Computed values

Task: estimate the MACE-MPA-0 (machine-learned potential) result for VRuPdSi3 (Pmm2).
Answer: VRH shear modulus G 26.32 GPa, Young's modulus (Voigt–Reuss–Hill average) 74.66 GPa, Poisson's ratio (Hill) 0.418, aggregate compressional wave velocity VP 5.608 km/s, polycrystalline shear wave velocity 2.103 km/s and Debye temperature from elastic wave velocities 282.3 K

Q: What does MACE-MPA-0 (machine-learned potential) give for MgYRh2Ga2 (P-3m1)?
A: The VRH shear modulus G is 39.50 GPa, the Young's modulus (Voigt–Reuss–Hill average) is 103.2 GPa, the elastic modulus C11 is 172.6 GPa, the elastic modulus C12 is 76.66 GPa, the elastic modulus C13 is 55.29 GPa and the elastic modulus C33 is 109.6 GPa.

Task: estimate the SevenNet-l3i5 (machine-learned potential) result for MnNi5Al (P4/mmm) (remark: not the ground state).
Answer: VRH shear modulus G 58.82 GPa, Young's modulus (Voigt–Reuss–Hill average) 156.1 GPa, max. Γ phonon freq. (computed cell) 405.1 cm^-1, Poisson's ratio (Hill) 0.327, aggregate compressional wave velocity VP 5.540 km/s and polycrystalline shear wave velocity 2.812 km/s

Task: estimate the PET-OMat-S (machine-learned potential) result for Ti3MnFe2 (P4/mmm).
Answer: VRH shear modulus G 82.09 GPa, Young's modulus (Voigt–Reuss–Hill average) 213.6 GPa, elastic modulus C11 337.8 GPa, elastic modulus C12 101.9 GPa, elastic modulus C13 97.68 GPa and elastic modulus C33 338.7 GPa

Task: estimate the MACE-MPA-0 (machine-learned potential) result for Au7Ag2In2 (Immm).
Answer: VRH shear modulus G 18.18 GPa, Young's modulus (Voigt–Reuss–Hill average) 51.25 GPa, Poisson's ratio (Hill) 0.409, aggregate compressional wave velocity VP 2.909 km/s, polycrystalline shear wave velocity 1.139 km/s and Debye temperature from elastic wave velocities 142.4 K

Task: estimate the SevenNet-l3i5 (machine-learned potential) result for Mn4N3 (I4/mmm).
Answer: VRH shear modulus G 53.20 GPa, Young's modulus (Voigt–Reuss–Hill average) 142.2 GPa, elastic modulus C11 273.6 GPa, elastic modulus C12 91.57 GPa, elastic modulus C13 100.7 GPa and elastic modulus C33 187.6 GPa

Q: What does MACE-MPA-0 (machine-learned potential) give for Ba5Bi2OTe (P4/mmm)?
A: The VRH shear modulus G is 16.53 GPa, the Young's modulus (Voigt–Reuss–Hill average) is 41.84 GPa, the elastic modulus C11 is 56.11 GPa, the elastic modulus C12 is 18.84 GPa, the elastic modulus C13 is 15.51 GPa and the elastic modulus C33 is 55.85 GPa.

Task: estimate the MACE-MPA-0 (machine-learned potential) result for BaBiS3 (P-1).
Answer: VRH shear modulus G 14.26 GPa, Young's modulus (Voigt–Reuss–Hill average) 38.24 GPa, Poisson's ratio (Hill) 0.341, aggregate compressional wave velocity VP 3.477 km/s, polycrystalline shear wave velocity 1.708 km/s and Debye temperature from elastic wave velocities 183.6 K